DFT results

monoclinic VBiO3 (No. 14) by r2SCAN+U (remark: without LO-TO splitting) -> top optical phonon 630 cm⁻¹
hexagonal Zr3B4N (No. 187) by r2SCAN -> density 6.40 g/cm³, energy above competing phases 24 meV/atom, cohesive energy 7.09 eV/atom, states at Fermi level 0.17 per eV per atom
trigonal Te3S (No. 152), (01-12) surface by r2SCAN+rVV10 -> surface energy 0.27 J/m²
orthorhombic K2Se3 (No. 71) by r2SCAN+rVV10 -> energy of formation -0.91 eV per atom